Computed values

We ran hybrid DFT (HSE06) on delafossite CuRhO2 (R-3m) (temperature: 300) and found that its c-axis κl at room temperature obtained by solving the BTE at the HSE06 level is 99.42 W/m·K. We ran hybrid DFT (HSE06) on BaMgPt2O6 (P-31m) (temperature: 300) and found that its c-axis κl at room temperature obtained by solving the BTE at the HSE06 level is 2.01 W/m·K. When PtSnO4 (I41md) (temperature: 300) is calculated with hybrid DFT (HSE06), the c-axis κl at room temperature obtained by solving the BTE at the HSE06 level is 48.09 W/m·K. When TlBaPrSc2Se2S4 (Cc) (temperature: 300) is calculated with hybrid DFT (HSE06), the c-axis κl at room temperature obtained by solving the BTE at the HSE06 level is 0.56 W/m·K. We ran hybrid DFT (HSE06) on ZnAg₂GeTe₄ (No. 82) (temperature: 300) and found that its c-axis κl at room temperature obtained by solving the BTE at the HSE06 level is 1.61 W/m·K. We ran hybrid DFT (HSE06) on In2TeO6 (P42/mnm) (temperature: 300) and found that its c-axis κl at room temperature obtained by solving the BTE at the HSE06 level is 22.38 W/m·K. We ran hybrid DFT (HSE06) on Al₂ZnSiAs₄ (No. 121) (temperature: 300) and found that its c-axis κl at room temperature obtained by solving the BTE at the HSE06 level is 30.13 W/m·K. We ran hybrid DFT (HSE06) on AlWO4 (C2/m) (temperature: 300) and found that its c-axis κl at room temperature obtained by solving the BTE at the HSE06 level is 25.89 W/m·K. When NaSi2P3 (Cmc21) (temperature: 300) is calculated with hybrid DFT (HSE06), the c-axis κl at room temperature obtained by solving the BTE at the HSE06 level is 4.73 W/m·K. When TlVTeO6 (Ima2) (temperature: 300) is calculated with hybrid DFT (HSE06), the c-axis κl at room temperature obtained by solving the BTE at the HSE06 level is 1.16 W/m·K. When magnesium monoxide (MgO) (temperature: 300) is calculated with hybrid DFT (HSE06), the c-axis κl at room temperature obtained by solving the BTE at the HSE06 level is 54.28 W/m·K. In the lab, it shows a thermal conductivity of 38 W/(m K) (ceramic, 298 K). We ran hybrid DFT (HSE06) on Ga₄BeS₇ (No. 5) (temperature: 300) and found that its c-axis κl at room temperature obtained by solving the BTE at the HSE06 level is 12.78 W/m·K. When Al₃Tl₄Si₃O₁₂F (No. 218) (temperature: 300) is calculated with hybrid DFT (HSE06), the c-axis κl at room temperature obtained by solving the BTE at the HSE06 level is 1.58 W/m·K. We ran hybrid DFT (HSE06) on monocalcium gallate (CaGa₂O₄) (No. 62) (temperature: 300) and found that its c-axis κl at room temperature obtained by solving the BTE at the HSE06 level is 6.25 W/m·K. We ran hybrid DFT (HSE06) on potassium aurate(III) (KAuO₂) (No. 47) (temperature: 300) and found that its c-axis κl at room temperature obtained by solving the BTE at the HSE06 level is 26.33 W/m·K. When Tm3O4F (R-3m) (temperature: 300) is calculated with hybrid DFT (HSE06), the c-axis κl at room temperature obtained by solving the BTE at the HSE06 level is 2.01 W/m·K. We ran hybrid DFT (HSE06) on Hf₂ScNi₃CsTe₆ (No. 157) (temperature: 300) and found that its c-axis κl at room temperature obtained by solving the BTE at the HSE06 level is 0.17 W/m·K. We ran hybrid DFT (HSE06) on CoLiSiO₄ (No. 91) (temperature: 300) and found that its c-axis κl at room temperature obtained by solving the BTE at the HSE06 level is 46.55 W/m·K. We ran hybrid DFT (HSE06) on ScAlTeO6 (P312) (temperature: 300) and found that its c-axis κl at room temperature obtained by solving the BTE at the HSE06 level is 11.09 W/m·K. When lithium zinc phosphide (LiZnP) (No. 216) (temperature: 300) is calculated with hybrid DFT (HSE06), the c-axis κl at room temperature obtained by solving the BTE at the HSE06 level is 9.18 W/m·K. We ran hybrid DFT (HSE06) on BeZnTe₂ (No. 122) (temperature: 300) and found that its c-axis κl at room temperature obtained by solving the BTE at the HSE06 level is 15.42 W/m·K and its HSE06 gain in phonon thermal conductivity at room temperature on removing isotope scattering is 6.2 %. We ran hybrid DFT (HSE06) on ZrSnO4 (Cmmm) (temperature: 300) and found that its c-axis κl at room temperature obtained by solving the BTE at the HSE06 level is 40.67 W/m·K. When In₂ZnRbP₃ (No. 40) (temperature: 300) is calculated with hybrid DFT (HSE06), the c-axis κl at room temperature obtained by solving the BTE at the HSE06 level is 1.16 W/m·K. We ran hybrid DFT (HSE06) on Zr₃GaSc₃O₁₂ (No. 146) (temperature: 300) and found that its c-axis κl at room temperature obtained by solving the BTE at the HSE06 level is 4.16 W/m·K.